Calculations on RhCl(PF3)2(ads) → Rh(PF3)2(ads) + Cl(ads) on Rh(111) at a CH3 precoverage of 6.4 nm⁻² (simulation cell of 1.57 nm² in the surface plane) with r2SCAN+rVV10//rev-vdW-DF2 (remark: the same calculation in rev-vdW-DF2 missed its lab check on clean surfaces' barriers; the saddle has no imaginary mode on a rigid slab; any barrier to entering the layer is left out; the slab's lower magnetic state isn't used) yield an E<sub>a</sub>,app (from the gas-phase reactant) of -2.77 eV.